Crystal, Symmetry, System, Theory, Quadrupole coupling eQVzz/h of ⁶⁹Ga [MHz], Net spin on the atom (in its Voronoi cell) [electrons]
wurtzite GaN, P63mc, "Ca on Ga's site next to In on Ga's site, charge 0, spin 1/2, about C1 symmetry, nucleus: Ga with 4 N at 1.92 to 1.98 Å, 1.98 Å from the atom with the most spin", DD-PBE0 on HSE06 geometries, 24.8, -0.005
beta-gallium sesquioxide, -, "point defect Mo_Ga, charge +1, spin 1, on the Ga site with 6 O at a mean 2.00 Å, about C1 symmetry, nucleus: Ga with 6 O at 1.92 to 2.13 Å, 3.16 Å from the atom with the most spin", PBEsol on HSE06 geometries, 11.6, 0.011